A Cd interstitial in trigonal Ta2C (P-3m1) was studied in DFT (r2SCAN) (remark: not checked against measurements; it pushes an atom of C off its site), where its heat of solution of Cd from bulk cadmium equals 8.81 eV.
Within r2SCAN+rVV10, the reaction O-H* + Cr(acac)3 → O-Cr(acac)2* + Hacac (first ligand exchange) on α-cristobalite SiO2(101) with single silanols (one OH per surface Si) at 4.9 per nm² (A = 1.63 nm² per surface cell) is found to have a new Cr-O bond length in the product of 1.87 Å.
Within DFT (r2SCAN), a Ga atom (bonded to 5 O; 3.83 Å from the defect) at an O vacancy with one H 2.5 Å away (charge -1; as H on metal; the missing O was bonded to 2 Ga and 1 Zn; the metals nearest to the vacant site are Ga at 1.4 Å, Zn at 1.6 Å, Ga at 2.9 Å, Ga at 3.4 Å and Zn at 3.4 Å) in amorphous InGaZnO_x (In/Ga/Zn molar ratio 2/3/1) (remark: such values missed their lab check; a learned potential made the glass; metals trap two of the electrons, and in HSE06 such forms are almost never as stable as charge +1) is found to have a nuclear quadrupole coupling constant C_Q of ⁷¹Ga of -12.1 MHz and an EFG asymmetry parameter η of 0.69.
Hf on Ga's site next to a vacancy of Ga in beta-Ga2O3 (C2/m) (in its lowest form at each charge) was studied in DD-r2SCAN (remark: not checked against measurements), where its relaxation volume ΔV_rel of the 0 charge state equals 4.4 Å3.